Simulation summary

Ta2Nb2VC5 (space group R3m)
functional: DFT (PBEsol)
electronic density of states near the Fermi level (within about 0.2 eV): 0.383 states/eV per atom

Co2Cu3 (space group R-3m)
functional: r2SCAN meta-GGA
net spin moment: 0.72 μB per atom

Li3AcSb2 (space group P-3m1)
functional: r2SCAN meta-GGA
V/N: 24.6 Å^3/atom

NbMoS4 (space group R3m)
functional: r2SCAN+D3(BJ)
electronic density of states near the Fermi level (within about 0.2 eV): 0.439 states/eV per atom

Nb2VMn3 (space group P6_3/mmc), spins parallel
functional: WC
remark: doubtful
V/N: 13.4 Å^3/atom

Hf3Pt (space group Cmcm)
functional: r2SCAN meta-GGA
mass per unit volume: 14.69 g/cc
mean nearest-neighbour (NN) spacing: 2.726 Å
length of lattice vector a: 3.287 Å
lattice parameter b: 11.07 Å
c-axis lattice parameter: 9.077 Å
⟨dNN⟩ (Pt site, 6-fold coordination): 2.732 Å

Au5Sn (space group R32)
functional: HSE06 hybrid DFT
remark: doubtful: it includes the strain energy of another functional's geometry
ΔHf: -0.04 eV/atom
measured: formation enthalpy -34.8 kJ/mol (ζ′, hcp)

HfAu8 (space group I4/mmm)
functional: TM
electronic density of states near the Fermi level (within about 0.2 eV): 0.478 states/eV per atom